Computed values

Q: What does r2SCAN with HSE06 band edges give for a native K interstitial (K_i) in Ruddlesden-Popper K3Zn2F7 (optimal growth conditions for forming the defect)?
A: The E_form (EF at midgap) is 0.92 eV.

Task: estimate the r2SCAN with HSE06 band edges result for a Sb dopant on a Ge site (Sb_Ge) in calcium metagermanate garnet (8d site (0, 0, 0.5), growth conditions most favorable to the defect).
Answer: E_form (EF at midgap) -0.32 eV

Task: estimate the r2SCAN with HSE06 band edges result for a Nb dopant on a Ti site (Nb_Ti) in zinc hexafluorotitanate (ZnTiF6) (R-3) (optimal growth conditions for forming the defect) (remark: further charges may be stable).
Answer: E_form (EF at midgap) -1.99 eV

Q: What does r2SCAN with HSE06 band edges give for a Si dopant on an Al site (Si_Al) in Rb2NaAl6F21 (C2) (Wyckoff position 4c at (0.19, 0.22, 0.31), growth conditions giving the defect its lowest formation energy) (remark: By its imaginary polar vibration the perfect crystal would distort at 0 K, and these numbers are for the undistorted form)?
A: The E_form (EF at midgap) is -0.16 eV.

Task: estimate the r2SCAN with HSE06 band edges result for a native Zn interstitial (Zn_i) in columbite-type zinc metavanadate (optimal growth conditions for forming the defect).
Answer: E_form (EF at midgap) 0.93 eV

Q: What does r2SCAN with HSE06 band edges give for Mg on Sc's site in Li2ScIO6 (R3) (in equilibrium with the phases into which the crystal would decompose) (remark: further charges may be stable)?
A: The E_form (EF at midgap) is 0.30 eV.

Q: What does r2SCAN with HSE06 band edges give for a native B interstitial (B_i) in Na2BeB2O5 (C2/c) (optimal growth conditions for forming the defect) (remark: further charges may be stable)?
A: The E_form (EF at midgap) is 3.11 eV.

Q: What does r2SCAN with HSE06 band edges give for a Mn dopant on a Sn site (Mn_Sn) in AlSnSbO6 (P-31c) (optimal growth conditions for forming the defect) (remark: further charges may be stable)?
A: The E_form (EF at midgap) is 1.52 eV.

Q: What does r2SCAN with HSE06 band edges give for a native Ga interstitial (Ga_i) in Sr3Ga2O6 (I4/mmm) (optimal growth conditions for forming the defect) (remark: further charges may be stable)?
A: The E_form (EF at midgap) is 0.97 eV.

Q: What does r2SCAN with HSE06 band edges give for a Sm dopant on a La site (Sm_La) in lanthanum aluminate (LaAlO3) (Cmcm) (Wyckoff position 8e (0.33, 0, 0), at the chemical potential limit most favorable to the defect)?
A: The E_form (EF at midgap) is 0.47 eV.

Task: estimate the r2SCAN with HSE06 band edges result for Al on Hf's site in RbHfF5 (Cmce) (in the growth that favours it most).
Answer: E_form (EF at midgap) 0.03 eV

Task: estimate the r2SCAN+rVV10 with HSE06 band edges result for a Gd dopant on an Au site (Gd_Au) in Au2O(SeO3)2 (Pba2) (in equilibrium with the competing phases the host would decompose into) (remark: further charges may be stable).
Answer: E_form (EF at midgap) 1.76 eV